Relaxed structures from a DFT study of interstitial H near the interface of orthorhombic HfO2(100) on amorphous Al2O3

They can include metastable forms and reference structures, such as a clean host or a free molecule. Learned potentials proposed many of the starting structures, and made any amorphous part.

A periodic cell (Al54HHf50O181, charge -1), relaxed in r2SCAN:
286
Lattice="11.2608 0 0 0.0512 11.2991 0 0 0 24.4026" pbc="T T T"
O 6.151 1.587 0.066
O 1.345 3.402 0.144
O 8.556 6.104 0.146
O 3.584 8.15 0.108
O 7.447 8.699 0.14
O 4.466 10.743 0.093
O 4.656 4.471 0.226
O 10.038 10.045 0.361
O 11.065 6.45 0.53
O 1.804 10.944 0.528
O 9.006 2.189 0.561
Hf 6.399 11.05 0.913
Hf 4.111 6.368 1.046
Hf 1.886 1.663 1.103
Hf 8.807 4.232 1.12
Hf 11.05 8.322 1.201
Hf 5.511 3.026 1.441
Hf 1.049 5.063 1.409
Hf 9.844 0.61 1.54
Hf 7.499 7.186 1.496
Hf 3.241 9.692 1.455
O 3.75 1.8 1.801
O 8.14 10.894 1.963
O 10.578 4.04 2.078
O 1.534 8.536 2.059
O 5.888 6.125 2.22
O 9.418 7.893 2.397
O 0.432 1.137 2.478
O 7.29 3.395 2.53
O 2.797 5.614 2.515
O 5.092 10.164 2.451
O 6.042 1.199 2.666
O 3.857 7.953 2.711
O 1.621 3.376 2.752
O 8.328 5.641 2.776
O 10.558 10.207 2.832
O 0.398 6.344 3.13
O 7.088 8.491 3.122
O 2.658 10.862 3.139
O 9.378 1.729 3.239
O 4.875 3.9 3.227
Hf 4.337 0.63 3.696
Hf 8.783 9.613 3.676
Hf 11.104 2.878 3.754
Hf 6.572 5.098 3.843
Hf 2.115 7.392 3.768
Hf 7.529 1.82 4.054
Hf 3.059 4.062 4.095
Hf 9.844 6.331 4.056
Hf 5.311 8.615 4.075
Hf 0.811 10.847 4.089
O 3.156 1.991 4.607
O 0.947 8.804 4.642
O 7.686 11.047 4.613
O 9.954 4.296 4.657
O 5.425 6.564 4.687
O 0.149 1.283 5.111
O 2.405 5.808 5.115
O 9.18 8.073 5.067
O 4.671 10.359 5.098
O 6.91 3.52 5.169
O 5.773 1.29 5.333
O 3.541 8.085 5.35
O 1.299 3.533 5.372
O 8.056 5.801 5.355
O 10.322 10.325 5.398
O 8.781 2.007 5.832
O 4.31 4.266 5.841
O 11.061 6.536 5.816
O 6.576 8.811 5.811
O 2.067 11.036 5.837
Hf 1.943 1.78 6.378
Hf 8.71 4.063 6.391
Hf 4.212 6.334 6.383
Hf 10.963 8.593 6.373
Hf 6.486 10.856 6.363
Hf 9.941 0.606 6.704
Hf 5.477 2.853 6.727
Hf 0.962 5.116 6.708
Hf 7.738 7.385 6.696
Hf 3.252 9.652 6.722
O 6.055 6.21 7.24
O 3.77 1.68 7.268
O 10.535 3.941 7.279
O 1.527 8.525 7.277
O 8.285 10.749 7.285
O 0.471 1.101 7.712
O 2.74 5.629 7.693
O 9.508 7.913 7.74
O 7.252 3.392 7.76
O 5.052 10.154 7.768
O 6.135 1.13 7.996
O 1.616 3.361 8.014
O 8.427 5.636 7.957
O 3.898 7.906 7.959
O 10.622 10.147 7.993
O 0.396 6.24 8.448
O 7.167 8.457 8.449
O 9.38 1.729 8.475
O 4.902 3.942 8.479
O 2.701 10.735 8.49
Hf 4.386 0.564 9.016
Hf 11.075 2.836 9.018
Hf 6.61 5.128 8.991
Hf 2.128 7.349 8.978
Hf 8.832 9.668 9.049
Hf 3.096 3.99 9.34
Hf 9.854 6.356 9.334
Hf 0.834 10.76 9.281
Hf 7.58 1.835 9.408
Hf 5.377 8.541 9.376
O 5.348 6.491 9.797
O 3.184 1.941 9.885
O 0.936 8.743 9.899
O 7.694 11.106 9.94
O 10.017 4.321 9.957
O 2.433 5.713 10.214
O 0.197 1.188 10.274
O 6.952 3.569 10.369
O 9.269 8.085 10.393
O 8.026 5.855 10.507
O 4.727 10.3 10.462
O 3.512 8.032 10.612
O 10.28 10.374 10.592
O 5.72 1.324 10.675
O 1.309 3.453 10.679
O 6.736 8.853 10.988
O 8.846 2.016 11.138
O 4.333 4.229 11.2
O 11.06 6.565 11.183
O 2.092 10.874 11.159
Hf 1.895 1.55 11.486
Hf 8.611 4.149 11.627
Hf 4.095 6.265 11.591
Hf 11.027 8.699 11.635
Hf 6.491 10.822 11.682
Hf 0.824 5.016 11.879
Hf 7.863 7.397 11.934
Hf 9.973 0.601 12.134
Hf 3.382 9.511 12.078
Hf 5.383 2.763 12.172
O 5.903 6.782 12.307
O 10.421 4.056 12.612
O 8.403 10.616 12.643
O 3.451 1.954 12.683
O 2.368 5.923 12.686
O 1.499 8.497 12.762
O 0.426 1.585 12.889
O 7.141 3.403 12.963
O 8.343 5.701 13.057
O 9.673 8.048 13.124
O 5.181 9.835 13.115
O 11.055 10.302 13.089
O 6.149 0.956 13.179
O 3.829 7.704 13.362
O 1.427 3.844 13.809
O 7.362 8.256 13.788
O 9.401 1.897 13.861
Al 10.961 2.909 13.895
Al 5.62 7.75 13.862
O 2.846 10.432 13.855
Al 2.151 7.105 14.048
Al 8.669 9.488 14.049
Al 2.947 2.886 14.111
O 4.491 3.755 14.08
Al 1.189 9.88 14.171
Al 7.953 2.739 14.37
O 0.351 6.303 14.501
Al 7.703 5.744 14.701
O 5.959 6.08 14.747
Al 6.394 0.399 14.821
Al 10.187 7.328 14.752
Al 4.188 9.971 14.963
Al 4.553 5.115 15.186
O 7.787 10.576 15.221
O 2.87 5.79 15.27
O 1.606 8.393 15.258
O 8.127 4.167 15.401
Al 1.017 4.849 15.405
O 5.24 8.554 15.416
O 10.023 9.043 15.384
O 6.971 1.88 15.513
O 2.401 2.102 15.489
O 10.832 3.705 15.49
O 0.779 10.963 15.613
O 8.873 6.632 15.719
O 5 0.031 15.769
Al 1.67 0.944 16.467
O 3.208 9.944 16.488
Al 10.988 9.951 16.579
Al 9.413 4.116 16.685
O 4.622 4.852 16.934
Al 6.07 8.222 16.934
Al 2.223 8.604 16.927
Al 8.204 10.341 16.923
H 10.5 5.163 17.129
Al 7.309 2.038 17.215
O 1.407 5.094 17.187
O 9.05 2.424 17.269
O 7.814 8.695 17.293
O 6.543 6.598 17.387
O 9.804 10.929 17.424
Al 3.093 5.605 17.486
Al 4.316 11.009 17.46
O 0.496 1.461 17.709
Al 8.412 6.929 17.671
O 3.125 7.354 17.734
O 7.292 0.34 17.756
O 2.781 0.686 17.833
O 0.698 9.092 17.779
Al 6.233 4.875 17.887
O 5.285 9.441 17.886
O 8.363 5.057 18.012
Al 10.098 1.289 18.118
O 6.364 3.116 18.096
O 10.17 7.092 18.266
Al 0.161 5.731 18.381
O 5.022 0.304 18.991
Al 1.635 1.124 19.154
O 3.169 5.353 19.315
Al 11.255 8.226 19.264
O 1.158 6.885 19.375
Al 6.844 0.091 19.459
O 10.66 4.686 19.636
O 5.891 4.986 19.633
Al 4.914 9.223 19.564
O 1.609 2.874 19.742
O 7.859 6.905 19.735
Al 2.993 7.213 19.709
O 10.111 2.023 19.761
O 3.137 9.2 19.759
Al 8.877 5.135 19.907
O 4.892 7.504 19.883
O 0.521 11.146 19.935
O 8.639 0.113 20.116
O 9.773 8.876 20.118
Al 3.008 3.89 20.225
O 4.39 2.84 20.267
Al 6.215 3.36 20.307
O 8.076 3.638 20.336
Al 6.21 6.503 20.34
O 6.339 9.958 20.334
Al 4.426 1.097 20.433
O 6.71 1.588 20.413
Al 11.248 3.208 20.362
O 2.734 0.572 20.499
Al 10.189 10.56 20.622
Al 8.514 1.915 20.655
Al 2.003 10.215 20.7
O 0.815 8.858 20.92
Al 8.819 7.698 21.11
O 9.221 5.982 21.527
O 2.971 7.161 21.788
O 2.479 4.283 21.925
O 4.961 0.311 21.964
O 0.144 2.768 22.081
O 6.341 6.277 22.075
O 7.687 8.723 22.051
Al 6.29 10.265 22.079
O 6.102 3.548 22.191
O 8.639 2.038 22.431
O 0.423 6.31 22.423
Al 0.249 8.074 22.37
O 2.725 10.075 22.389
O 10.276 10.532 22.379
Al 2.09 5.881 22.63
O 5.239 8.889 22.559
Al 3.536 8.529 22.781
Al 1.726 2.969 22.871
O 9.802 7.964 22.886
Al 3.601 0.144 23.089
Al 6.526 7.782 23.115
Al 9.971 5.986 23.25
Al 7.111 2.497 23.252
O 2.683 1.603 23.38
Al 10.1 2.463 23.414
Al 5.988 4.975 23.354
Al 8.803 9.567 23.384
O 7.389 10.856 23.38
O 9.965 4.221 23.756
O 0.807 8.888 23.801
Al 0.266 10.642 23.775
O 11.113 1.097 24.193
O 5.869 6.677 24.332
O 7.072 3.93 24.389
O 2.397 5.826 24.357

A periodic cell (Al54HHf50O181, charge -1), relaxed in r2SCAN:
286
Lattice="11.2608 0 0 0.0512 11.2991 0 0 0 24.4026" pbc="T T T"
O 7.093 3.963 0.008
O 6.175 1.605 0.076
O 1.38 3.426 0.137
O 3.61 8.173 0.107
O 7.473 8.707 0.13
O 4.496 10.758 0.091
O 4.671 4.484 0.223
O 8.586 6.119 0.153
O 10.056 10.068 0.372
O 8.97 2.194 0.505
O 11.088 6.475 0.526
O 1.824 10.977 0.533
Hf 6.411 11.074 0.931
Hf 4.129 6.389 1.046
Hf 1.9 1.689 1.112
Hf 8.826 4.253 1.128
Hf 11.063 8.346 1.215
Hf 5.521 3.045 1.448
Hf 1.071 5.082 1.405
Hf 9.849 0.638 1.544
Hf 7.521 7.209 1.501
Hf 3.255 9.716 1.458
O 3.765 1.817 1.803
O 8.153 10.915 1.965
O 10.602 4.04 2.061
O 1.548 8.565 2.062
O 5.907 6.151 2.213
O 9.43 7.916 2.401
O 0.442 1.158 2.481
O 7.302 3.414 2.53
O 2.809 5.638 2.509
O 5.102 10.186 2.453
O 6.051 1.218 2.672
O 1.636 3.396 2.75
O 3.868 7.974 2.71
O 8.346 5.658 2.773
O 10.563 10.236 2.835
O 0.405 6.366 3.119
O 7.098 8.514 3.12
O 2.668 10.882 3.142
O 9.382 1.764 3.223
O 4.883 3.928 3.222
Hf 4.345 0.649 3.707
Hf 8.793 9.637 3.69
Hf 11.118 2.899 3.759
Hf 6.582 5.122 3.844
Hf 2.124 7.415 3.771
Hf 7.536 1.842 4.062
Hf 3.069 4.084 4.1
Hf 9.855 6.354 4.064
Hf 5.32 8.633 4.081
Hf 0.82 10.867 4.094
O 3.165 2.014 4.611
O 9.963 4.318 4.649
O 0.947 8.823 4.639
O 7.69 11.069 4.616
O 5.427 6.584 4.681
O 0.151 1.303 5.11
O 2.408 5.828 5.108
O 9.183 8.093 5.069
O 4.676 10.377 5.102
O 6.911 3.54 5.159
O 5.777 1.308 5.338
O 3.545 8.107 5.348
O 1.305 3.552 5.372
O 8.062 5.821 5.352
O 10.325 10.346 5.399
O 8.79 2.028 5.824
O 4.313 4.289 5.837
O 11.066 6.556 5.815
O 6.581 8.831 5.812
O 2.071 11.057 5.84
Hf 1.941 1.801 6.386
Hf 8.71 4.082 6.392
Hf 4.209 6.356 6.386
Hf 10.965 8.614 6.381
Hf 6.482 10.876 6.374
Hf 9.943 0.626 6.712
Hf 5.47 2.872 6.73
Hf 0.959 5.134 6.715
Hf 7.738 7.402 6.703
Hf 3.252 9.67 6.732
O 6.053 6.231 7.23
O 3.762 1.702 7.279
O 10.533 3.959 7.278
O 1.53 8.539 7.273
O 8.285 10.774 7.288
O 0.471 1.122 7.712
O 7.243 3.409 7.732
O 2.734 5.652 7.686
O 9.507 7.932 7.74
O 5.048 10.175 7.775
O 6.123 1.147 8.001
O 1.61 3.384 8.022
O 8.423 5.652 7.956
O 3.897 7.923 7.957
O 10.628 10.168 7.994
O 0.389 6.256 8.447
O 9.374 1.747 8.477
O 4.889 3.96 8.474
O 7.164 8.477 8.451
O 2.697 10.75 8.499
Hf 4.37 0.592 9.037
Hf 11.074 2.854 9.032
Hf 6.604 5.141 8.987
Hf 2.125 7.362 8.981
Hf 8.837 9.681 9.045
Hf 9.852 6.356 9.346
Hf 0.835 10.79 9.3
Hf 7.57 1.84 9.405
Hf 3.09 3.995 9.359
Hf 5.373 8.557 9.38
O 5.351 6.512 9.794
O 3.152 1.952 9.908
O 0.93 8.762 9.897
O 7.678 11.104 9.946
O 9.993 4.323 9.958
O 2.435 5.729 10.213
O 0.187 1.21 10.273
O 6.982 3.584 10.312
O 9.252 8.093 10.388
O 8.014 5.868 10.512
O 4.715 10.316 10.473
O 3.504 8.045 10.603
O 10.265 10.386 10.585
O 5.698 1.348 10.683
O 1.285 3.478 10.704
O 6.702 8.849 11.01
O 8.808 2.005 11.156
O 4.346 4.243 11.183
O 11.052 6.564 11.18
O 2.075 10.903 11.185
Hf 1.858 1.587 11.554
Hf 8.568 4.147 11.626
Hf 4.083 6.275 11.585
Hf 11.007 8.693 11.618
Hf 6.477 10.833 11.68
Hf 0.796 5.015 11.939
Hf 7.838 7.391 11.937
Hf 9.929 0.585 12.132
Hf 3.372 9.522 12.074
Hf 5.276 2.756 12.218
O 5.891 6.757 12.323
O 10.363 4.06 12.625
O 3.409 2.018 12.711
O 2.401 5.867 12.718
O 1.473 8.466 12.742
O 8.372 10.584 12.657
O 0.326 1.566 12.881
O 7.069 3.422 12.942
O 8.312 5.691 13.066
O 9.648 8.018 13.099
O 11.013 10.268 13.08
O 6.153 0.957 13.179
O 5.178 9.852 13.152
O 3.818 7.713 13.33
O 1.341 3.769 13.756
O 7.346 8.211 13.821
O 9.351 1.913 13.894
Al 10.902 2.917 13.908
Al 5.599 7.723 13.874
O 2.819 10.348 13.853
Al 2.121 7.124 14.019
O 4.426 3.755 14.126
Al 8.659 9.442 14.055
Al 1.144 9.858 14.159
Al 7.858 2.706 14.326
Al 2.864 2.874 14.305
O 0.366 6.243 14.392
Al 7.671 5.71 14.706
Al 10.199 7.258 14.69
Al 6.39 0.337 14.799
O 5.924 6.055 14.78
Al 4.181 9.952 14.951
O 2.426 1.497 15.152
Al 4.461 5.144 15.177
O 7.784 10.531 15.228
O 2.858 5.986 15.324
O 1.532 8.377 15.255
O 8.073 4.115 15.387
Al 1.112 4.802 15.399
O 5.2 8.494 15.444
O 9.976 8.949 15.38
O 6.929 1.83 15.492
O 10.811 3.793 15.559
O 0.676 10.859 15.605
O 8.922 6.541 15.705
O 5.082 11.263 15.784
H 2.39 3.745 15.866
Al 1.698 0.73 16.434
O 3.166 9.972 16.478
Al 9.373 3.992 16.606
Al 10.923 9.855 16.576
O 4.452 4.896 16.935
Al 6.072 8.117 16.945
Al 2.193 8.616 16.895
Al 8.159 10.284 16.933
Al 7.299 2.008 17.173
O 9.051 2.33 17.227
O 1.128 5.367 17.18
O 7.81 8.608 17.279
Al 2.909 5.683 17.39
O 6.636 6.447 17.396
O 9.766 10.847 17.446
Al 4.341 10.979 17.451
Al 8.529 6.87 17.614
O 7.266 0.316 17.747
O 0.516 1.371 17.655
O 2.835 0.705 17.825
O 3.093 7.403 17.758
O 0.723 9.146 17.803
Al 5.922 4.862 17.891
O 5.303 9.391 17.87
O 6.425 3.214 17.955
O 8.962 5.07 17.958
Al 10.116 1.217 18.108
O 10.263 7.178 18.255
Al 0.205 5.884 18.574
O 5.034 0.246 19.015
Al 1.658 1.127 19.109
O 3.086 5.365 19.245
Al 0.04 8.349 19.301
Al 6.884 0.107 19.464
O 1.196 7.012 19.503
Al 4.967 9.254 19.567
O 10.139 2.099 19.699
O 1.648 2.873 19.685
O 5.82 4.971 19.654
O 7.94 6.815 19.707
Al 3.042 7.252 19.707
O 10.8 4.749 19.755
O 4.96 7.508 19.843
O 3.193 9.22 19.814
Al 8.995 5.152 19.929
O 0.529 11.185 19.931
O 8.695 0.169 20.082
O 9.782 8.908 20.133
Al 3.027 3.906 20.183
O 6.752 1.641 20.344
O 4.417 2.851 20.26
O 8.087 3.706 20.293
Al 6.266 6.487 20.322
O 6.414 9.964 20.335
Al 4.432 1.104 20.419
Al 0.058 3.2 20.361
Al 6.235 3.393 20.398
O 2.742 0.604 20.493
Al 8.552 1.976 20.607
Al 10.215 10.592 20.649
Al 2.043 10.258 20.725
O 0.813 8.963 20.972
Al 8.861 7.699 21.12
O 9.274 5.999 21.554
O 3.025 7.18 21.785
O 4.996 0.327 21.944
O 2.506 4.301 21.893
O 7.717 8.713 22.044
O 0.198 2.759 22.075
O 6.383 6.271 22.059
Al 6.32 10.278 22.081
O 6.159 3.536 22.229
O 8.687 2.084 22.382
O 0.465 6.347 22.429
Al 0.284 8.106 22.395
O 2.767 10.108 22.405
O 10.276 10.579 22.402
O 5.273 8.899 22.545
Al 2.129 5.903 22.617
Al 3.571 8.555 22.782
Al 1.776 2.992 22.87
O 9.836 7.993 22.896
Al 3.648 0.174 23.094
Al 6.556 7.784 23.105
Al 7.208 2.505 23.318
Al 10.018 6.009 23.275
O 2.729 1.629 23.382
Al 10.137 2.483 23.398
Al 6.012 4.987 23.369
Al 8.825 9.584 23.391
O 7.415 10.872 23.375
O 10.002 4.236 23.759
O 0.833 8.925 23.821
Al 0.282 10.673 23.793
O 11.13 1.131 24.21
O 2.424 5.844 24.346
O 5.886 6.684 24.314

A periodic cell (Al54HHf50O181, net moment 1 μB), relaxed in r2SCAN:
286
Lattice="11.2608 0 0 0.0512 11.2991 0 0 0 24.4026" pbc="T T T"
O 7.083 3.947 0.023
O 6.166 1.586 0.084
O 3.603 8.154 0.109
O 7.465 8.691 0.127
O 4.488 10.736 0.092
O 1.373 3.408 0.152
O 4.663 4.469 0.231
O 8.577 6.105 0.15
O 10.047 10.051 0.365
O 8.963 2.181 0.513
O 11.079 6.46 0.525
O 1.816 10.956 0.531
Hf 6.403 11.054 0.932
Hf 1.895 1.667 1.118
Hf 8.82 4.24 1.131
Hf 4.123 6.371 1.051
Hf 11.056 8.332 1.213
Hf 1.062 5.067 1.411
Hf 9.841 0.62 1.543
Hf 5.514 3.028 1.454
Hf 7.514 7.193 1.499
Hf 3.247 9.697 1.458
O 3.76 1.798 1.811
O 8.148 10.894 1.966
O 10.593 4.026 2.07
O 1.542 8.543 2.063
O 5.901 6.135 2.217
O 9.423 7.897 2.4
O 0.433 1.14 2.483
O 7.297 3.397 2.541
O 2.803 5.619 2.516
O 5.094 10.168 2.455
O 6.047 1.198 2.675
O 3.861 7.955 2.712
O 1.629 3.377 2.757
O 8.338 5.642 2.774
O 10.56 10.213 2.829
O 0.399 6.346 3.125
O 7.092 8.497 3.121
O 2.66 10.866 3.141
O 9.376 1.741 3.228
O 4.879 3.909 3.231
Hf 4.339 0.631 3.704
Hf 8.787 9.619 3.683
Hf 11.11 2.88 3.76
Hf 6.577 5.102 3.843
Hf 2.119 7.394 3.77
Hf 7.529 1.825 4.062
Hf 3.062 4.064 4.101
Hf 9.848 6.335 4.061
Hf 5.314 8.614 4.078
Hf 0.813 10.848 4.089
O 3.157 1.994 4.614
O 0.943 8.804 4.641
O 7.687 11.051 4.617
O 9.956 4.298 4.657
O 5.424 6.564 4.689
O 0.146 1.283 5.113
O 2.402 5.808 5.116
O 9.178 8.073 5.069
O 4.67 10.357 5.103
O 6.906 3.524 5.173
O 5.771 1.291 5.337
O 1.297 3.532 5.376
O 8.056 5.803 5.354
O 3.54 8.085 5.351
O 10.318 10.326 5.395
O 8.783 2.011 5.831
O 4.305 4.267 5.846
O 11.06 6.536 5.818
O 6.576 8.812 5.813
O 2.065 11.036 5.84
Hf 1.939 1.779 6.38
Hf 8.706 4.065 6.39
Hf 4.207 6.333 6.384
Hf 10.959 8.593 6.372
Hf 6.481 10.856 6.364
Hf 9.937 0.606 6.704
Hf 5.472 2.853 6.729
Hf 0.957 5.115 6.709
Hf 7.731 7.384 6.697
Hf 3.248 9.649 6.723
O 6.048 6.211 7.242
O 3.764 1.679 7.276
O 10.528 3.943 7.287
O 1.523 8.523 7.277
O 8.28 10.752 7.288
O 0.465 1.1 7.716
O 2.733 5.628 7.696
O 9.501 7.912 7.74
O 7.246 3.39 7.758
O 5.046 10.152 7.774
O 6.129 1.128 7.996
O 1.608 3.359 8.017
O 8.42 5.633 7.959
O 3.891 7.904 7.963
O 10.617 10.144 7.99
O 0.388 6.239 8.45
O 9.373 1.729 8.479
O 4.893 3.94 8.482
O 7.158 8.455 8.454
O 2.694 10.733 8.494
Hf 4.377 0.563 9.014
Hf 11.067 2.836 9.019
Hf 6.599 5.125 8.989
Hf 2.119 7.346 8.977
Hf 8.825 9.666 9.041
Hf 3.086 3.989 9.339
Hf 9.844 6.354 9.33
Hf 0.827 10.759 9.276
Hf 7.571 1.832 9.402
Hf 5.366 8.536 9.377
O 5.338 6.487 9.805
O 3.175 1.939 9.894
O 0.925 8.743 9.895
O 7.681 11.1 9.944
O 10.014 4.32 9.972
O 2.421 5.711 10.218
O 0.182 1.183 10.28
O 6.948 3.565 10.36
O 9.255 8.082 10.388
O 8.016 5.849 10.51
O 4.715 10.297 10.476
O 3.501 8.026 10.622
O 10.264 10.375 10.587
O 5.708 1.322 10.668
O 1.295 3.452 10.686
O 6.718 8.844 10.999
O 8.832 2.013 11.15
O 4.319 4.221 11.2
O 11.05 6.569 11.181
O 2.081 10.866 11.165
Hf 1.879 1.546 11.482
Hf 8.594 4.143 11.623
Hf 4.079 6.254 11.592
Hf 11.01 8.701 11.618
Hf 6.485 10.815 11.671
Hf 0.795 5.016 11.878
Hf 7.842 7.386 11.929
Hf 9.97 0.6 12.128
Hf 3.374 9.508 12.076
Hf 5.348 2.744 12.16
O 5.882 6.768 12.321
O 10.399 4.062 12.637
O 8.389 10.624 12.65
O 3.423 1.944 12.697
O 2.356 5.894 12.701
O 1.485 8.49 12.755
O 0.414 1.595 12.897
O 7.103 3.395 12.952
O 8.317 5.689 13.065
O 9.642 8.053 13.097
O 5.181 9.795 13.148
O 11.047 10.298 13.078
O 6.115 0.936 13.166
O 3.803 7.685 13.382
O 7.349 8.23 13.796
O 9.401 1.905 13.885
Al 10.944 2.914 13.914
O 1.381 3.84 13.851
Al 5.602 7.752 13.862
O 2.841 10.414 13.858
Al 2.104 7.126 14.013
Al 8.643 9.479 14.039
Al 2.903 2.864 14.124
O 4.425 3.764 14.085
Al 1.177 9.881 14.159
Al 7.918 2.712 14.338
O 0.31 6.313 14.431
Al 7.657 5.711 14.7
Al 10.144 7.327 14.705
Al 6.377 0.356 14.799
O 5.912 6.054 14.774
Al 4.191 9.938 14.96
Al 4.467 5.126 15.163
O 7.757 10.53 15.225
O 2.763 5.788 15.312
O 1.571 8.388 15.255
O 8.113 4.133 15.386
Al 0.989 4.903 15.377
O 5.229 8.502 15.446
O 10 9.023 15.37
O 6.961 1.836 15.476
O 2.36 2.097 15.511
O 10.817 3.75 15.565
O 0.76 10.951 15.6
O 8.836 6.633 15.698
O 4.994 0.005 15.766
Al 1.655 0.91 16.474
O 3.207 9.933 16.481
Al 9.375 3.998 16.646
H 10.388 5.717 16.601
Al 10.968 9.936 16.559
O 4.446 4.843 16.918
Al 2.207 8.615 16.91
Al 8.171 10.281 16.924
Al 6.064 8.132 16.958
Al 7.295 2 17.17
O 1.224 5.162 17.212
O 9.042 2.341 17.265
O 7.803 8.618 17.31
O 6.583 6.461 17.413
O 9.772 10.871 17.423
Al 2.95 5.64 17.455
Al 4.323 10.981 17.454
O 7.258 0.308 17.729
O 0.471 1.406 17.717
Al 8.464 6.884 17.683
O 3.099 7.366 17.73
O 2.787 0.667 17.829
O 0.712 9.135 17.78
O 6.396 3.188 17.939
Al 5.93 4.843 17.892
O 5.301 9.403 17.882
O 8.818 5.056 17.988
Al 10.073 1.211 18.176
O 10.258 7.122 18.256
Al 0.229 5.83 18.544
O 5.023 0.271 19.001
Al 1.639 1.111 19.141
O 3.119 5.353 19.282
Al 0.039 8.318 19.284
Al 6.866 0.106 19.445
O 1.21 6.981 19.45
Al 4.962 9.239 19.573
O 1.652 2.864 19.714
O 10.778 4.722 19.713
O 5.831 4.953 19.654
O 7.928 6.826 19.703
Al 3.047 7.24 19.732
O 10.137 2.096 19.754
O 4.954 7.497 19.848
O 3.184 9.199 19.8
Al 8.977 5.134 19.934
O 0.522 11.157 19.938
O 8.708 0.167 20.021
O 9.78 8.886 20.112
Al 3.032 3.889 20.217
O 4.418 2.838 20.281
O 8.076 3.689 20.312
Al 6.258 6.473 20.327
O 6.4 9.971 20.333
Al 4.424 1.09 20.429
O 6.752 1.621 20.357
Al 0.059 3.202 20.382
Al 6.231 3.377 20.42
O 2.736 0.579 20.499
Al 8.545 1.964 20.626
Al 10.203 10.57 20.637
Al 2.034 10.23 20.724
O 0.815 8.915 20.952
Al 8.859 7.691 21.124
O 9.269 5.983 21.542
O 3.015 7.166 21.782
O 2.509 4.291 21.915
O 4.982 0.312 21.95
O 7.707 8.705 22.038
O 0.197 2.763 22.092
O 6.381 6.255 22.061
Al 6.308 10.269 22.083
O 6.156 3.521 22.244
O 8.681 2.058 22.396
O 0.458 6.326 22.423
Al 0.276 8.085 22.39
O 2.755 10.086 22.402
O 10.264 10.555 22.388
O 5.265 8.882 22.538
Al 2.122 5.891 22.628
Al 3.565 8.539 22.787
Al 1.774 2.981 22.888
O 9.825 7.974 22.882
Al 3.633 0.154 23.099
Al 6.549 7.771 23.104
Al 7.204 2.487 23.333
Al 10.008 5.992 23.275
O 2.72 1.612 23.39
Al 10.132 2.469 23.405
Al 6.008 4.973 23.379
Al 8.813 9.57 23.389
O 7.406 10.858 23.375
O 9.99 4.221 23.762
O 0.822 8.907 23.814
Al 0.272 10.655 23.788
O 11.12 1.111 24.208
O 5.878 6.67 24.315
O 2.413 5.831 24.355
